{"compound": "reactant complex of the gas-phase ligand exchange CuI + SiH3N(CH3)2 → Cu(N(CH3)2) + SiH3I", "system": "singlet", "method": "r2SCAN-D4//ωB97X-D3(BJ)", "remark": "not checked against measurements", "H_rel (298 K, separated reactants as zero) [kJ mol⁻¹]": -164.0}
{"compound": "reactant-side complex (gas-phase protolysis, Al(CH3)3 + N2H4 → Al(NH2NH)(CH3)2 + CH4)", "system": "singlet", "method": "ωB97M-V//ωB97X-D3(BJ)", "remark": "not checked against measurements", "H_rel (298 K, separated reactants as zero) [kJ mol⁻¹]": -102.7}
{"compound": "the product complex of the gas-phase ligand exchange BCl3 + Al(C2H5)3 → BCl2CH2CH3 + Al(C2H5)2Cl", "system": "singlet", "method": "PW6B95-D3(BJ)//ωB97X-D3(BJ)", "remark": "not checked against measurements", "H_rel (298 K, separated reactants as zero) [kJ mol⁻¹]": -175.9}
{"compound": "the product complex of the gas-phase protolysis Cu(acac)2 + HCl → Cu(acac)Cl + Hacac", "system": "doublet; Hacac: acetylacetone (enol), acac: acetylacetonate", "method": "PW6B95-D3(BJ)//ωB97X-D3(BJ)", "remark": "not checked against measurements", "H_rel (298 K, separated reactants as zero) [kJ mol⁻¹]": -34.6}